{"compound": "BGaIn2P4", "space_group": "Pm, No. 6", "system": "V_{P}^{×} (site 4 of 4), vs. pure elements, 32 atoms/cell", "method": "SevenNet-l3i5 (machine-learned potential)", "defect formation energy [eV]": 0.7}